Mg₂SO [Cmmm, No. 65] by r2SCAN meta-GGA → wavenumber of the lowest-lying optical phonon at the Brillouin zone centre (negative if imaginary) 62.40 cm-1, average electronic part of the relative permittivity 3.420, polarization-averaged long-wavelength refractive index 1.849
SnSi₄Ge₂C [Cm, No. 8], (001)-plane biaxial strain: -3% by PET-OMat-S (machine-learned potential) (remark: without LO-TO splitting) → maximum zone-center phonon frequency (no LO-TO splitting) 721 cm-1
NbB4 [Immm] by DFT-LDA → DOS near E_F (about ±0.2 eV) 0.301 states/eV per atom
PbSiGe₂ [C2/m, No. 12], +1% [010] uniaxial strain by PET-OMat-S (machine-learned potential) (remark: without LO-TO splitting) → maximum zone-center phonon frequency (no LO-TO splitting) 349 cm-1
InHS [P-1] by MACE-MPA-0+D3(BJ) (machine-learned potential) (remark: doubtful: it relaxed to a cell whose proportions differ from the given one's by over 8%) → mean atomic volume 24.2 Å³ per atom
BaPd₂Al₃ [P6/mmm, No. 191], same cell size and shape as BaCu₂Al₃ by r2SCAN meta-GGA → avg. NN distance r_NN 2.741 Å, mean Pd-site bond distance (CN = 6) 2.634 Å
MgZn₅O₆ [C222, No. 21] by r2SCAN meta-GGA → wavenumber of the lowest-lying optical phonon at the Brillouin zone centre (negative if imaginary) 118.4 cm-1, direction-averaged lattice contribution to the thermal conductivity at 300 K 30.49 W/(m·K), Tr(κ_L)/3 at 300 K with zero isotopic mass variance 32.86 W/(m·K)
Ti₃Cu₂ [I4/mmm, No. 139] by mBEEF → ΔE_f -0.09 eV/atom
Au3Zn [Cmmm] by HSE03 → theoretical bandgap energy 0.00 eV
Y₄P₃Sb [Cmmm, No. 65] by DFT (PBEsol) → DOS near E_F (about ±0.2 eV) 0.131 states/eV per atom
KLiTa₂O₆ [Fm3̄m, No. 225] by BLYP → theoretical bandgap energy 2.24 eV
Hf₃S₄Te₂ [C2/m, No. 12], (100)-plane biaxial strain: -2% by rVV10 → d_max from Hf to its first coordination shell 2.882 Å, ε_⊥ (normal to the (100) plane) 2.372 %